Calculated properties

- Ba2BiIrO6 in C2/m: r²SCAN ΔHf -1.90 eV/atom
- Hf(SeO3)2 in R-3: r2SCAN+rVV10 modulus of rigidity 19 GPa, elastic modulus 42 GPa